Simulation summary

Si, interstitial Ar atom, electrically neutral
functional: HSE06
Ar self-force constant (same in all directions): 10.7 eV/Å²